Calculated properties

Task: estimate the LDA result for neutral antimony on the arsenic site (Sb_As) (site 3 of 3) in Ga7P3As3Sb (Cm) (42-atom supercell, elemental reference states) (remark: doubtful: it includes the strain energy of another functional's geometry).
Answer: formation energy 0.61 eV

Q: What does PBEsol give for a neutral H interstitial in Ca2La3Sn3 (P63/mcm) (32-atom cell, from the pure elements)?
A: The formation energy is -0.97 eV.

Q: What does HSE06 give for a neutral tungsten vacancy defect (v_W) (next to 7 Nb and 1 W) in Nb13W3 (Amm2) (Nb-rich limit, 32-atom supercell) (remark: doubtful: it includes the strain energy of another functional's geometry)?
A: The formation energy is 2.90 eV.

Q: What does PBEsol give for neutral aluminum on the niobium site (Al_Nb) (15-fold site) in Nb3AlC (Cmcm) (30-atom supercell, elemental reference states)?
A: The formation energy is 1.36 eV.

Task: estimate the vdW-DF-C09 result for neutral titanium on the aluminum site (Ti_Al) in Ti3Fe2Al (P4/mmm) (24-atom supercell, elemental reference states) (remark: doubtful: it includes the strain energy of another functional's geometry).
Answer: formation energy 0.50 eV

Q: What does PBEsol give for a neutral arsenic vacancy defect (v_As) in CaSnAs2O8 (C2/m) (48-atom supercell, elemental reference states)?
A: The formation energy is 7.51 eV.

Q: What does SCAN give for a neutral Cd vacancy (site 1 of 2) in MgCd2ZnS4 (R3m) (32-atom cell, from the pure elements) (remark: doubtful: it includes the strain energy of another functional's geometry)?
A: The formation energy is 4.45 eV.

Q: What does PBEsol give for a neutral interstitial carbon atom (C_i) in Sc2BiTe (R3m) (28-atom supercell, elemental reference states)?
A: The formation energy is 1.95 eV.

Q: What does PBEsol give for a neutral gallium vacancy defect (v_Ga) (site 5 of 5) in InGa5N5Sb (P3m1) (36-atom supercell, elemental reference states)?
A: The formation energy is 5.62 eV.

Q: What does r2SCAN give for a neutral magnesium vacancy defect (v_Mg) (next to 12 Mg) in Mg7Sc (I4/mmm) (Mg-rich limit, 72-atom supercell)?
A: The formation energy is 1.06 eV.

Q: What does HSE06 give for a neutral N interstitial in NaBa4B3N6 (Im-3m) (28-atom cell, from the pure elements) (remark: doubtful: it includes the strain energy of another functional's geometry)?
A: The formation energy is 2.47 eV.

Task: estimate the LDA result for neutral tellurium on the selenium site (Te_Se) (site 2 of 3) in TaWSe3Te (Imm2) (24-atom supercell, elemental reference states) (remark: doubtful: it includes the strain energy of another functional's geometry).
Answer: formation energy 0.69 eV

Q: What does HSE06 give for a neutral scandium vacancy defect (v_Sc) in ScHfPt4In2 (P-6m2) (32-atom supercell, elemental reference states) (remark: doubtful: it includes the strain energy of another functional's geometry)?
A: The formation energy is 4.76 eV.

Task: estimate the PET-OMat-S (machine-learned potential) result for neutral tellurium on the tin site (Te_Sn) in PbSnTe2 (R3m) (28-atom supercell, elemental reference states).
Answer: formation energy 1.33 eV

Task: estimate the r²SCAN-L result for a neutral Pt vacancy (next to 8 Al and 2 Cu) in RuPt2CuAl8 (P422) (24-atom cell, from the pure elements).
Answer: formation energy 2.41 eV

Q: What does LDA give for a neutral ruthenium vacancy defect (v_Ru) in Hf2RuSi2 (C2/m) (30-atom supercell, elemental reference states) (remark: doubtful: it includes the strain energy of another functional's geometry)?
A: The formation energy is 2.36 eV.

Task: estimate the r²SCAN+D4 result for a neutral Bi vacancy (site 1 of 2) in Bi2SbSe3 (P-3m1) (36-atom cell, from the pure elements).
Answer: formation energy 2.59 eV

Q: What does r2SCAN give for a neutral lead vacancy defect (v_Pb) (site 2 of 3) in Pb5STe4 (C2/m) (30-atom supercell, elemental reference states)?
A: The formation energy is 2.25 eV.

Q: What does SevenNet-0 (machine-learned potential) give for neutral carbon on the aluminum site (C_Al) in Zr4AlC3 (P6_3/mmc) (48-atom supercell, elemental reference states)?
A: The formation energy is 2.60 eV.

Q: What does r2SCAN give for a neutral scandium vacancy defect (v_Sc) in Sc2HfPt9 (P4/mmm) (24-atom supercell, elemental reference states)?
A: The formation energy is 5.58 eV.

Q: What does PBEsol give for a neutral tin vacancy defect (v_Sn) in In5Sn2 (C2/m) (In-rich limit, 28-atom supercell)?
A: The formation energy is 0.31 eV.

Q: What does N12 give for a neutral interstitial fluorine atom (F_i) in Hg2Zn2Se3Te (P-4m2) (32-atom supercell, elemental reference states) (remark: doubtful: it includes the strain energy of another functional's geometry)?
A: The formation energy is -1.79 eV.

Task: estimate the MACE-MPA-0 (machine-learned potential) result for a neutral Sb interstitial in Ga6PSb5 (Pmm2) (24-atom cell, from the pure elements).
Answer: formation energy 2.54 eV

Task: estimate the PBEsol result for neutral nickel on the copper site (Ni_Cu) in Mg2NiCu3 (R-3m) (24-atom supercell, elemental reference states).
Answer: formation energy -0.03 eV